Simulation summary

Y3PAs2 (I4/mmm)
functional: HSE
energy of formation: -1.83 eV per atom

tetragonal ordered Mo0.5W0.5V4 (P4/m), 1/1 SL
functional: AM05
remark: doubtful: it includes the strain energy of another functional's geometry
energy of formation: -0.04 eV per atom